DFT-r2SCAN run on rock-salt SiC finished: formation energy = 0.47 eV per atom [measured: SiC (3C, F-43m): formation enthalpy = -66.9 kJ/mol (300 K)]
DFT-HSE06 run on Yb₂O₂Se (P-3m1, #164), P = 3 GPa finished: C13 = 88.50 GPa, C33 = 247.3 GPa, C44 = 93.63 GPa, Poisson's ratio (Voigt–Reuss–Hill average) = 0.265, polycrystalline longitudinal sound velocity = 5.079 km/s, polycrystalline transverse sound velocity = 2.873 km/s
rMS-RPBEl run on Y₂Sn₃ (Cmcm, #63) finished: calculated band gap = 0.00 eV
DFT-r2SCAN run on RbBaHgBi (F-43m, #216) finished: cell volume per atom = 39.1 Å³ per atom
MACE-MPA-0 (machine-learned potential) run on ScInAl₂O₆ (P-3m1, #164) finished: G_VRH = 94.66 GPa, E_VRH = 242.9 GPa, C11 = 289.8 GPa, C12 = 137.9 GPa, C13 = 131.6 GPa, C33 = 299.5 GPa
DFT-HSE06 run on MnGaAl2 (I4/mmm) finished: calculated band gap = 0.00 eV
HSE06+D3(BJ) run on C₁₄H₈Se₂ (P2₁/c, #14), biaxial ε∥ = -1%, (100) plane finished: electron effective mass m* = 1.99 m_e
DFT-PBEsol run on VC (Cmcm, #63) finished: formation energy = -0.08 eV per atom [measured: VC (Fm-3m): formation enthalpy = -100.9 kJ/mol (298 K)]
DFT-PBEsol run on NbV₅ (Cmmm, #65), biaxial ε∥ = -1.5%, (001) plane finished: N(E) within ~0.2 eV of EF = 1.674 states/eV per atom, E(ε) − E(0) = 5.633 meV atom⁻¹, mean in-plane normal stress in the tension-positive convention = -4.431 GPa
DFT (LDA) run on PbFI, two-dimensional crystal, uniaxially strained in-plane by +2%, normal to a shortest lattice vector, remaining dimensions unchanged (remark: without LO-TO splitting) finished: maximum zone-center phonon frequency (no LO-TO splitting) = 344 cm^-1
DFT-HSE06 run on Rb₂AuTlF₆ (Fm-3m, #225), lattice fixed to that of Rb₂AgTlF₆ (remark: doubtful) finished: calculated band gap = 0.30 eV
DFT-r2SCAN run on CaLa₂O₄ (Fd-3m, #227) finished: formation energy = -3.46 eV per atom
DFT-r2SCAN run on Sr₂AgHgBi₂ (P3m1, #156), biaxial ε∥ = -1.5%, (0001) plane finished: perpendicular strain ε⊥ along the (0001) normal = 1.482 %
DFT-PBEsol run on LiGaSnSe4 (I-4) finished: electron effective mass m* = 0.18 m_e
DFT-r2SCAN run on Li₃VO₄ (P2/c, #13), -1% strain applied along the [010] axis finished: harmonic average of the effective mass of holes over crystal directions = 1.433 m_e, E(ε) − E(0) = 0.613 meV atom⁻¹, uniaxial tensile stress (negative in compression) = -1.798 GPa
HSE06+D3(BJ) run on Na₂PdCl₆ (R-3, #148) finished: cell volume per atom = 22.3 Å³ per atom